Computed values

DFT (r2SCAN) gives NaAuC2 (space group P4/mmm, no. 123) a shear modulus of elasticity of 25.3 GPa, a Young's modulus of elasticity of 65.3 GPa, a Poisson ratio of 0.29, a density of 5.60 g cm⁻³, a modulus of hydrostatic compression of 28.0 GPa and an A^U of 39. DFT (r2SCAN) predicts that YHfRh2 (space group P4/mmm, no. 123) has a shear modulus of elasticity of 40.1 GPa, a Young's modulus of elasticity of 110 GPa, a Poisson ratio of 0.38, a density of 10.6 g cm⁻³, a modulus of hydrostatic compression of 150 GPa and an A^U of 0.59. r2SCAN+rVV10 predicts that Mg2CdTeSe2 (space group Cmc21, no. 36) has a shear modulus of elasticity of 14.9 GPa, a Young's modulus of elasticity of 40.4 GPa, a Poisson ratio of 0.36, a density of 4.28 g cm⁻³, a modulus of hydrostatic compression of 47.3 GPa and an A^U of 0.20. DFT (r2SCAN) predicts that BaPtAl9 (space group P63/mmc) has a shear modulus of elasticity of 42.7 GPa, a Young's modulus of elasticity of 108 GPa, a Poisson ratio of 0.27, a density of 4.53 g cm⁻³, a modulus of hydrostatic compression of 75.2 GPa and an A^U of 0.47. DFT (r2SCAN) gives Cr3NiRh12 (space group P4/mmm, no. 123) a shear modulus of elasticity of 143 GPa, a Young's modulus of elasticity of 358 GPa, a Poisson ratio of 0.25, a density of 11.2 g cm⁻³, a modulus of hydrostatic compression of 241 GPa and an A^U of 0.44. r2SCAN+rVV10 predicts that ordered Ba0.5Sr0.5As (space group P-62m, no. 189) has a shear modulus of elasticity of 22.7 GPa, a Young's modulus of elasticity of 57.6 GPa, a Poisson ratio of 0.27, a density of 4.69 g cm⁻³, a modulus of hydrostatic compression of 41.3 GPa and an A^U of 0.17. DFT (r2SCAN) predicts that copper zinc silicon sulfide (space group Pmn21, no. 31) has a shear modulus of elasticity of 38.5 GPa, a Young's modulus of elasticity of 101 GPa, a Poisson ratio of 0.31, a density of 4.04 g cm⁻³, a modulus of hydrostatic compression of 86.5 GPa and an A^U of 0.25. Measurements on Cu2ZnSiS4 (Pmn21) find a density of 3.94 g/cm³ (orthorhombic wurtz-stannite, observed). DFT (r2SCAN) predicts that Hf6C2N3 (space group P-31m) has a shear modulus of elasticity of 146 GPa, a Young's modulus of elasticity of 362 GPa, a Poisson ratio of 0.23, a density of 13.2 g cm⁻³, a modulus of hydrostatic compression of 227 GPa and an A^U of 0.28. DFT (r2SCAN) predicts that Ti2Co2IrPtAl2 (space group P-4m2, no. 115) has a shear modulus of elasticity of 99.0 GPa, a Young's modulus of elasticity of 255 GPa, a Poisson ratio of 0.29, a density of 9.92 g cm⁻³, a modulus of hydrostatic compression of 199 GPa and an A^U of 0.62. r2SCAN+rVV10 gives CuCdCl4·4H2O (space group P-1, no. 2) a shear modulus of elasticity of 12.0 GPa, a Young's modulus of elasticity of 31.5 GPa, a Poisson ratio of 0.32, a density of 2.93 g cm⁻³, a modulus of hydrostatic compression of 27.2 GPa and an A^U of 0.64. DFT (r2SCAN) gives ZnIr2Se4 (space group Fd-3m, no. 227) a shear modulus of elasticity of 44.6 GPa, a Young's modulus of elasticity of 117 GPa, a Poisson ratio of 0.31, a density of 8.79 g cm⁻³, a modulus of hydrostatic compression of 101 GPa and an A^U of 0.06. DFT (r2SCAN) gives Ca6RuGa2 (space group P-62m) a shear modulus of elasticity of 18.9 GPa, a Young's modulus of elasticity of 48.2 GPa, a Poisson ratio of 0.27, a density of 3.18 g cm⁻³, a modulus of hydrostatic compression of 35.5 GPa and an A^U of 0.51. DFT (r2SCAN) gives La2TiRh4Ge3 (space group P-4m2, no. 115) a shear modulus of elasticity of 43.8 GPa, a Young's modulus of elasticity of 119 GPa, a Poisson ratio of 0.36, a density of 8.50 g cm⁻³, a modulus of hydrostatic compression of 139 GPa and an A^U of 0.11. DFT (r2SCAN) predicts that Nd2B8O15 (space group P2/c, no. 13) has a shear modulus of elasticity of 125 GPa, a Young's modulus of elasticity of 309 GPa, a Poisson ratio of 0.24, a density of 4.80 g cm⁻³, a modulus of hydrostatic compression of 195 GPa and an A^U of 0.37. DFT (r2SCAN) gives Ca3PtAu2 (space group Cmmm, no. 65) a shear modulus of elasticity of 26.1 GPa, a Young's modulus of elasticity of 68.6 GPa, a Poisson ratio of 0.31, a density of 8.70 g cm⁻³, a modulus of hydrostatic compression of 61.1 GPa and an A^U of 0.09. DFT (r2SCAN) gives Zr4Co2Zn5 (space group P2/m, no. 10) a shear modulus of elasticity of 37.8 GPa, a Young's modulus of elasticity of 101 GPa, a Poisson ratio of 0.34, a density of 7.17 g cm⁻³, a modulus of hydrostatic compression of 104 GPa and an A^U of 0.48. DFT (r2SCAN) predicts that Ba3MgIr2O9 (space group P-3m1, no. 164) has a shear modulus of elasticity of 82.9 GPa, a Young's modulus of elasticity of 210 GPa, a Poisson ratio of 0.27, a density of 8.12 g cm⁻³, a modulus of hydrostatic compression of 150 GPa and an A^U of 0.07. r2SCAN+U predicts that Ba2BiCoO6 (space group I4/mmm) has a shear modulus of elasticity of 75.6 GPa, a Young's modulus of elasticity of 187 GPa, a Poisson ratio of 0.24, a density of 7.50 g cm⁻³, a modulus of hydrostatic compression of 116 GPa and an A^U of 0.13. r2SCAN+rVV10 predicts that C7H10N2O5 (space group P21) has a shear modulus of elasticity of 11.8 GPa, a Young's modulus of elasticity of 30.3 GPa, a Poisson ratio of 0.28, a density of 1.73 g cm⁻³, a modulus of hydrostatic compression of 19.3 GPa and an A^U of 4.2. DFT (r2SCAN) gives Hf3Mn2Ni (space group P4/mmm, no. 123) a shear modulus of elasticity of 72.1 GPa, a Young's modulus of elasticity of 189 GPa, a Poisson ratio of 0.31, a density of 12.5 g cm⁻³, a modulus of hydrostatic compression of 168 GPa and an A^U of 0.64. DFT (r2SCAN) predicts that TiCo4Ga3 (space group I4/mmm) has a shear modulus of elasticity of 101 GPa, a Young's modulus of elasticity of 255 GPa, a Poisson ratio of 0.26, a density of 8.53 g cm⁻³, a modulus of hydrostatic compression of 178 GPa and an A^U of 0.35. DFT (r2SCAN) predicts that Sc6Co5Rh (space group Cmmm) has a shear modulus of elasticity of 66.1 GPa, a Young's modulus of elasticity of 164 GPa, a Poisson ratio of 0.24, a density of 5.88 g cm⁻³, a modulus of hydrostatic compression of 107 GPa and an A^U of 0.10. DFT (r2SCAN) gives CaTa2Ir2 (space group I4/mmm, no. 139) a shear modulus of elasticity of 59.1 GPa, a Young's modulus of elasticity of 158 GPa, a Poisson ratio of 0.34, a density of 12.7 g cm⁻³, a modulus of hydrostatic compression of 162 GPa and an A^U of 0.12. DFT (r2SCAN) predicts that NiCuZn4 (space group C2/m, no. 12) has a shear modulus of elasticity of 40.2 GPa, a Young's modulus of elasticity of 109 GPa, a Poisson ratio of 0.36, a density of 8.42 g cm⁻³, a modulus of hydrostatic compression of 128 GPa and an A^U of 12. DFT (r2SCAN) gives Mg2IrZn3 (space group R-3m, no. 166) a shear modulus of elasticity of 65.4 GPa, a Young's modulus of elasticity of 164 GPa, a Poisson ratio of 0.26, a density of 7.74 g cm⁻³, a modulus of hydrostatic compression of 111 GPa and an A^U of 0.37. DFT (r2SCAN) gives lithium zinc fluorosulfate (space group Pnma, no. 62) a shear modulus of elasticity of 30.9 GPa, a Young's modulus of elasticity of 82.6 GPa, a Poisson ratio of 0.34, a density of 3.59 g cm⁻³, a modulus of hydrostatic compression of 80.9 GPa and an A^U of 1.7. DFT (r2SCAN) gives CrGa4 (space group Im-3m, no. 229) a shear modulus of elasticity of 73.9 GPa, a Young's modulus of elasticity of 178 GPa, a Poisson ratio of 0.21, a density of 6.26 g cm⁻³, a modulus of hydrostatic compression of 101 GPa and an A^U of 0.05. DFT (r2SCAN) predicts that Pr4Mg5Ge6 (space group Cmc21, no. 36) has a shear modulus of elasticity of 48.5 GPa, a Young's modulus of elasticity of 116 GPa, a Poisson ratio of 0.20, a density of 5.18 g cm⁻³, a modulus of hydrostatic compression of 63.3 GPa and an A^U of 0.06. DFT (r2SCAN) predicts that ordered Zr0.5Ti0.5Sb0.5P0.5 (space group P-6m2, no. 187) has a shear modulus of elasticity of 74.2 GPa, a Young's modulus of elasticity of 185 GPa, a Poisson ratio of 0.24, a density of 6.17 g cm⁻³, a modulus of hydrostatic compression of 120 GPa and an A^U of 0.64. DFT (r2SCAN) gives Y3Mg2Al (space group P-3m1, no. 164) a shear modulus of elasticity of 34.2 GPa, a Young's modulus of elasticity of 84.0 GPa, a Poisson ratio of 0.23, a density of 3.65 g cm⁻³, a modulus of hydrostatic compression of 51.5 GPa and an A^U of 2.1. r2SCAN+U gives BiMnSbO6 (space group P-31c, no. 163) a shear modulus of elasticity of 73.3 GPa, a Young's modulus of elasticity of 190 GPa, a Poisson ratio of 0.30, a density of 7.02 g cm⁻³, a modulus of hydrostatic compression of 149 GPa and an A^U of 0.56. r2SCAN+rVV10 predicts that SnN2F4 (space group P-1, no. 2) has a shear modulus of elasticity of 9.6 GPa, a Young's modulus of elasticity of 24.5 GPa, a Poisson ratio of 0.28, a density of 3.38 g cm⁻³, a modulus of hydrostatic compression of 11.7 GPa and an A^U of 13.